Q: What does r2SCAN give for trigonal TiTa2Si3C6 [P3m1, no. 156]?
A: The lattice constant a is 3.209 Å, the lattice constant c is 16.23 Å, the density is 6.494 g/cm³, the mean distance to the nearest neighbour is 1.956 Å, the shortest distance from Si to its first shell of neighbours is 1.920 Å and the longest distance from Si to its first shell of neighbours is 1.949 Å.

Task: estimate the OFR2 result for orthorhombic ZrGe [Pnma, no. 62] (remark: doubtful: it includes the strain energy of another functional's geometry).
Answer: energy of formation -0.85 eV/atom

Q: What does PBEsol give for cubic TiCu3LiSe4 [P-43m, no. 215]?
A: The energy of formation is -0.70 eV/atom.

Q: What does LDA give for orthorhombic ordered Cs0.5Rb0.5NaTiO3 [Amm2, no. 38]?
A: The mean electron mass is 1.38 m_e.

Task: estimate the HSE06 result for cubic Zr3Te [Pm-3n, no. 223] (remark: doubtful: it includes the strain energy of another functional's geometry).
Answer: energy of formation -0.41 eV/atom

Q: What does PBEsol give for tetragonal ordered Hg0.25Cd0.75S [P-4m2, no. 115]?
A: The lowest optical phonon at the zone centre (negative if imaginary) is 30.30 cm⁻¹, the mean lattice thermal conductivity at 300 K is 2.567 W/(m K), the lattice thermal conductivity across the c axis at 300 K is 3.039 W/(m K), the lattice thermal conductivity along the c axis at 300 K is 1.624 W/(m K) and the mean lattice thermal conductivity at 300 K with a single isotope of each element is 2.618 W/(m K).

Task: estimate the PET-MAD-S 1.6 (machine-learned potential) result for tetragonal Al8NP7 [P-4m2, no. 115].
Answer: bulk modulus 91 GPa

Q: What does MACE-MPA-0 (machine-learned potential) give for monoclinic NbScO4 [C2/m, no. 12]?
A: The shear modulus (Hill average) is 49.51 GPa, the Young's modulus (Hill average) is 132.7 GPa, the Poisson's ratio (Hill average) is 0.340, the longitudinal speed of sound in a polycrystal is 7.215 km/s, the transverse speed of sound in a polycrystal is 3.552 km/s and the elastic Debye temperature is 489.9 K.

Q: What does r2SCAN give for monoclinic Cu2Rh [C2/m, no. 12]?
A: The elastic Debye temperature is 335.8 K.

Task: estimate the r2SCAN result for tetragonal Rh3NbGe2 [P4/mmm, no. 123].
Answer: density of states within about 0.2 eV of the Fermi level 0.805 states/eV per atom

Task: estimate the r2SCAN0 result for rhombohedral HfSrF6 [R-3m, no. 166] (at the lattice parameters of SrTiF6).
Answer: calculated band gap 10.55 eV

Q: What does PBEsol+SOC give for Mn2CoIn [F-43m] (remark: not the ground state)?
A: The density of states within about 0.2 eV of the Fermi level is 0.599 states/eV per atom, the largest spin moment on one atom is 3.446 μB and the largest orbital moment on one atom, in size is 0.065 μB.